[LDA on r²SCAN+rVV10 geometries] a shorted capacitor of wurtzite Al0.67Sc0.33N (0001) between Ti-ended TiN(111) electrodes, 8 cation planes thick, ordered alloy with zigzag chains of the rarer cation, rock-salt TiN strained to fit the film, abrupt single-domain model, with 1 N added for each outermost cation at its top interface, polarized away from the top interface (remark: not checked against measurements; the electrode is strained by up to 5.6%; an electrode reconstructed; includes any change in the interface's reconstruction): energy of the N-enriched interface relative to the stoichiometric one (N2 reservoir at 0 K, no corrections) = -0.77 eV per N added